Within r²SCAN+rVV10, CsBiTe4 in P4/nbm, No. 125 is found to have a mass that the first step takes up as O2 of 4.7 %. RbGaSn2S6 in P1 was studied in r²SCAN+rVV10, where its mass that the first step takes up as O2 equals 9.6 %. Within DFT (r2SCAN), Tl2Pd3S4 in Fddd is found to have a mass that the first step takes up as O2 of 3.0 %. Within DFT (r2SCAN), NaSnN in P63mc is found to have a mass that the first step takes up as O2 of 1.8 %. Within DFT-PBE, RbGa3S5 in I212121, No. 24 (species: O2, start: crystal) is found to have a mass that the first step takes up as O2 of 22.9 %. ZnGe5As2 in P-4m2, No. 115 was studied in r²SCAN+rVV10, where its mass that the first step takes up as O2 equals 22.1 %.